Calculated properties

DFT (r2SCAN) gives TiSn (space group Pnma) a cell volume per atom of 20.2 Å³/atom.
PET-MAD-S 1.6 (machine-learned potential) predicts that Zr4CN3 (space group R-3m) (+4.5% shear strain between [0001] and [1-100]) has a wavenumber of the lowest-lying optical phonon at the Brillouin zone centre (negative if imaginary) of 105.9 1/cm.
DFT (r2SCAN) gives B3 ZnO (applied [001]–[110] shear of +2.25%) an elastic strain energy of 1.345 meV/atom and a shear stress of 1.492 GPa.
DFT (PBEsol) gives orthorhombic Al2PNbO8 (space group Cmmm, No. 65) a bulk modulus B of 235 GPa.
WC predicts that cubic WFeCoSi (space group F-43m, No. 216) has a net spin moment of 0.60 μ_B/atom.
DFT (r2SCAN) predicts that Li2Mg2SbP (space group P4mm) (remark: doubtful) has a directional harmonic mean hole mass ⟨1/m_h*⟩⁻¹ of 0.370 m_e.
DFT (PBEsol) predicts that tetragonal MnMoAl (space group P4/nmm, No. 129) has a density of electronic states g(E) within roughly 0.2 eV on either side of the Fermi level of 0.843 states/eV per atom, a Voigt–Reuss–Hill shear modulus of 95.59 GPa, an E_Hill of 247.4 GPa, an elastic constant C11 of 316.5 GPa, an elastic constant C12 of 113.2 GPa and an elastic constant C13 of 168.2 GPa.
WC predicts that tetragonal LaSc2In3 (space group P4/mmm, No. 123) has a density of electronic states g(E) within roughly 0.4 eV on either side of the Fermi level of 0.803 states/eV per atom.
DFT (PBEsol) gives monoclinic SrHfO3 (space group C2/m, No. 12) (remark: without LO-TO splitting) a maximum zone-center phonon frequency (no LO-TO splitting) of 650 1/cm.
DFT (r2SCAN) gives ε-Ag3Sn (space group Pmmn, No. 59) a unit-cell parameter a of 4.821 Å, a cell parameter along the b axis of 6.005 Å, a unit cell dimension c of 5.203 Å, a density of 9.753 g/cm3, an average nearest-neighbor distance ⟨d_NN⟩ of 2.955 Å and a minimum first-shell distance around Ag of 2.948 Å. In the lab, it shows a = 2.99, c = 4.81 Å (on the paper's own axes) and a density of 9.83 g/cm³ (aged filings).
DFT (PBEsol) gives orthorhombic HfZr3 (space group Pmm2, No. 25) a formation energy of 0.00 eV/atom.
HSEsol gives tetragonal TiVGe (space group I4/mmm, No. 139) ([100] axis strained uniaxially by +0.5%) a calculated electronic band gap of 0.00 eV.
DFT-LDA predicts that orthorhombic AgHg2BSe3S (space group Pmn21, No. 31) (remark: doubtful: it includes the strain energy of another functional's geometry) has a formation energy of -0.16 eV/atom.
RPA@r2SCAN gives CuAg (space group P-6m2) a formation energy of 0.10 eV/atom.
MACE-MPA-0 (machine-learned potential) predicts that MgY4Se7 (space group Cm) (+2% uniaxial strain along [010]) has a cell volume per atom of 25.7 Å³/atom.
hybrid DFT (HSE06) predicts that trigonal Hg6SSeTe4 (space group P3m1, No. 156) has a calculated electronic band gap of 0.00 eV.